Calculated properties

Formula; Space group; Case; Theory; Remark; Result
niobium(V) oxide (Nb₂O₅); No. 59; (010) facet, 19.3 Å film; DFT-r2SCAN; -; specific surface energy 0.80 J m-2
PtHfS₂Te₂; No. 6; -; PBE+D3(BJ); -; average DOS within approximately ±0.2 eV of the Fermi level 0.192 states/eV per atom
β-silicon nitride(0001) surface; -; 4.4 Å film; DFT (LDA); -; valence band maximum below the vacuum level 6.25 eV
Cu3Ga; P63/mmc; (0001) surface, 6.4 Å film; DFT-PBE; -; "mean nearest-neighbour distance 2.614 Å; film thickness (nucleus to nucleus) 4.712 Å; closest atom–atom distance 2.610 Å"
InS; Pnnm; Sn substituting for In, 1 in 16; AM05; doubtful: it includes the strain energy of another functional's geometry; substitution energy 0.67 eV
CrVO3; R3c; -; DFT-r2SCAN; not the ground state; net magnetization 1.00 μ_B/atom
wurtzite mercury sulfide; No. 186; Hg_S×, 36-atom cell, S-rich; r2SCAN+rVV10; doubtful: it includes the strain energy of another functional's geometry; ΔEf 2.83 eV
TiZrHf₂Sr₄O₁₂; No. 83; -; DFT-PBEsol; doubtful; reciprocal of the direction-averaged inverse hole effective mass 2.158 mₑ
CoNiGeSi; Pmc21; -; DFT-PBEsol; -; formation energy -0.46 eV per atom
ordered MoSe₀.₅Te₁.₅; No. 6; two-dimensional (2D) nanosheet, 2 layers; r2SCAN+rVV10; -; computed E_gap 0.00 eV
heazlewoodite (trinickel disulfide); -; (0001) facet, 9.5 Å film; DFT-PBE; -; work function φ 5.28 eV
ordered Sb₂S₁.₅Se₁.₅; No. 31; two-dimensional (2D) nanosheet, 2 layers; r2SCAN+D3(BJ); -; energy of cleavage 0.46 J m-2
SnHfO₄(010) surface; No. 11; 3.5 Å film; SevenNet-0+D3(BJ) (machine-learned potential); -; specific surface energy 1.09 J m-2
AlGa₂InO₆; No. 8; Zn_Ga (4-fold site), 1 in 8; DFT-PBEsol; -; substitution energy 2.88 eV
CdSn3O4; Amm2; sheet, 2 layers; DFT-r2SCAN; doubtful; valence band maximum below the vacuum level 5.21 eV
HgZnSeSO8; Pm; -; DFT-PBEsol; -; "unit-cell edge length a 4.857 Å; b 6.367 Å; lattice constant c 4.886 Å"
D022 NbAl3; I4/mmm; -; LDA (VWN); -; average DOS within approximately ±0.4 eV of the Fermi level 0.158 states/eV per atom
ordered Zr₀.₂₅Ti₀.₇₅O₂; No. 6; F_O (site 6 of 8), 12.5% F; DFT (LDA); -; "unit-cell edge length a 6.067 Å; b 3.795 Å; lattice constant c 8.924 Å; average distance from the dopant site to its 2 nearest neighbors 1.917 Å; change in cell volume per atom 0.142 %"
NiPtGeSi(010) surface; No. 11; 7.2 Å film; DFT-PBEsol; doubtful: it includes the strain energy of another functional's geometry; specific surface energy 1.65 J m-2
ZnNi2O4; Fd-3m; -; DFT-PBE; -; formation energy -0.99 eV per atom
ScTlS2; P63/mmc; (11-20) surface, 9.3 Å film; DFT-r2SCAN; -; specific surface energy 0.63 J m-2
ZnCdMgO₃; No. 156; V_Zn×, 24-atom cell; DFT-PBE; -; "total spin moment per cell 2 μ_B; maximum local spin moment 0.332 μ_B"
Sn₂GeSeTe₂; No. 156; -; PET-OMAD-S (machine-learned potential); -; "Voigt–Reuss–Hill shear modulus 20.95 GPa; Young's modulus (Voigt–Reuss–Hill average) 53.08 GPa; elastic stiffness coefficient c11 71.50 GPa; elastic stiffness coefficient c12 19.81 GPa; elastic stiffness coefficient c13 28.12 GPa; elastic stiffness coefficient c33 48.92 GPa"
Mg2CdZnO4; P3m1; (11-20) surface, 8.3 Å film; DFT-HSE06; -; computed E_gap 3.06 eV